First-principles data

When the reaction O(surface) + 2 HF(g) → 2 F(surface) + H2O(g) on initially bare bixbyite In₂O₃(111) surface after replacement of 5.1 O/nm² with F (2 F per O replaced) (1.78 nm² supercell) is calculated with r2SCAN+rVV10 (remark: not checked against measurements; a rebuilt layer, which a real surface needn't reach), the mean differential reaction energy over the range from zero to this coverage is -1.75 eV and the average ΔE of reaction over the coverage range from 3.4 per nm² to the present coverage is -1.49 eV. When Nᵢ in monoclinic hafnium oxide (each chemical potential set to the energy per atom of the pure element) is calculated with r2SCAN with HSE06 band edges (remark: a lower state may be missing; not checked against measurements), the formation energy with the Fermi level at midgap is 4.43 eV and the stable charge state q at midgap E_F is -1 e. We ran HSE06 on r2SCAN geometries on an In atom (bonded to 6 O; 2.75 Å from the defect) at interstitial H (charge +1; as a hydroxyl; nearest metals Ga at 2.4 Å, Ga at 2.6 Å, In at 2.7 Å, Ga at 2.9 Å and Ga at 3.6 Å) in amorphous oxide of In and Ga in the atomic ratio 1:5 (remark: such values missed their lab check, which had only other elements; a learned potential made the glass; the sign means little, as η is near 1) and found that its QCC C_Q for In-115 is -221 MHz. When the reaction [C4H10O3P]H* + Hf(NMe2)4 → [C4H10O3P]Hf(NMe2)3* + HNMe2 (Hf(NMe2)4 = tetrakis(dimethylamido)hafnium) at a full inhibitor layer of butylphosphonic acid (bound by BuPO3H2 → PC4H10O3* + ½ H2; 5.7 per nm²), less one molecule per cell, on clean Ru(0001) surface (surface cell area 1.57 nm²) is calculated with optB88-vdW//r2SCAN+rVV10 (remark: not checked against measurements; a lower path may exist; an inhibitor lifts off the surface, over an unknown barrier; from a constrained structure, not a true saddle; the reference layer relaxed to a lower form), the transition-state energy referenced to the reactants at infinite separation is 0.10 eV and the barrier height measured from the adsorbed state is 0.95 eV. When Ba1 P2 Rh2 (I4/mmm, #139) (r2SCAN-optimized geometry) is calculated with HSE06 + Boltzmann transport with a constant mean free path (remark: the same calculation in r2SCAN missed its lab check; a component's sign depends on the scattering that is assumed), the ordinary R_H (B ∥ a, B → 0, 295 K) is -0.362 ×10⁻¹⁰ m³/C, the low-field ordinary Hall coeff. (295 K, B ∥ c, n-type negative) is -1.19 ×10⁻¹⁰ m³/C and the direction-averaged initial slope dρ_H/dB of the ordinary Hall resistivity at 295 K (negative if electron-like) is -0.636 ×10⁻¹⁰ m³/C. When an Rh atom occupying an Ta site in amorphous Ta₃₉Al₁₄N₄₇ (averaged over sites) is calculated with PBEsol on r2SCAN geometries (remark: not checked against measurements; a learned potential made the glass; some hops don't start from their lowest state; sites were chosen for an easy hop of the host's atom), the energy barrier for hopping into an adjacent Ta vacancy is 1.49 eV. When the (Hᵢ–V(Si)) defect complex in diamond cubic silicon (charge 0, spin 1/2, about Cs symmetry, nucleus: Si with 4 Si at 2.34 to 2.38 Å, 5.95 Å from the atom with the most spin, mean of 2 alike) is calculated with DD-PBE0 on HSE06 geometries (remark: the isotropic part lacks core polarization), the isotropic HFCC of ²⁹Si is -14.2 MHz and the ²⁹Si dipolar hyperfine coupling T (A∥ = a_iso + 2T) is -3.11 MHz. We ran DFT (r2SCAN) on Se on O's site in alpha-Al2O3 (R-3c) (net spin 0 μB at charge +2 and 1 μB at charge +1) (remark: one charge is never the lowest (negative U); a lower electronic state was found; one vibration describes it poorly; such barriers missed their lab check, and real ones can be far lower) and found that its classical e⁻ capture barrier (CCD curve crossing, q_initial = +2) is 2.09 eV, its activation barrier for capture of an electron at charge +2, Marcus model is 1.48 eV, its classical h⁺ capture barrier (CCD curve crossing, q_initial = +1) is 0.06 eV and its Marcus barrier height for hole trapping at the defect with charge +1 is 0.07 eV.